First-principles data

According to r2SCAN+rVV10, MoCuTeO6 (P2_12_12, #18) (at 300 K) has a median mean free path Λ of thermal energy carriers of 11 nm, a v_median of heat-carrying phonons of 2.2 km/s and a κ-weighted median phonon relaxation time of 5.2 ps.
At the r2SCAN+U level, NiSrSi2O6 (C2/c, #15) (at 300 K) shows a median mean free path Λ of thermal energy carriers of 28 nm, a v_median of heat-carrying phonons of 3.5 km/s and a κ-weighted median phonon relaxation time of 6.7 ps.
At the r2SCAN+U level, columbite-type NiV2O6 (Pbcn) (at 300 K) shows a median mean free path Λ of thermal energy carriers of 28 nm, a v_median of heat-carrying phonons of 3.7 km/s and a κ-weighted median phonon relaxation time of 6.2 ps.
According to r2SCAN+U, FeLiGe2O6 (C2/c, #15) (at 600 K) has a median mean free path Λ of thermal energy carriers of 13 nm, a v_median of heat-carrying phonons of 3.3 km/s and a κ-weighted median phonon relaxation time of 3.5 ps.